{"compound": "[CrO2F2(OH)]⁻ dissolved in water", "system": "trigonal bipyramid, spin singlet", "method": "B3LYP-D4/C-PCM with no outer waters", "shortest bond distance d(Cr–F) [angstrom]": 1.832, "longest Cr–F bond length [angstrom]": 1.872, "Cr–O(oxido) bond length [angstrom]": 1.574, "bond distance between chromium and the hydroxyl oxygen [angstrom]": 1.840}
{"compound": "[CrOF5]⁻ dissolved in water", "system": "octahedral structure, 2S + 1 = 1", "method": "B3LYP-D4/C-PCM with no outer waters", "shortest bond distance d(Cr–F) [angstrom]": 1.787, "longest Cr–F bond length [angstrom]": 1.897, "Cr–O(oxido) bond length [angstrom]": 1.551}
{"compound": "[CrF3(OH)2(H2O)]²⁻ dianion in the aqueous phase", "system": "six-coordinate octahedral, total spin 3/2", "method": "B3LYP-D4/C-PCM with no outer waters", "shortest bond distance d(Cr–F) [angstrom]": 1.930, "longest Cr–F bond length [angstrom]": 1.962, "shortest Cr–OH bond length [angstrom]": 1.941, "longest Cr–OH bond length [angstrom]": 1.966, "Cr–Ow bond distance [angstrom]": 2.179}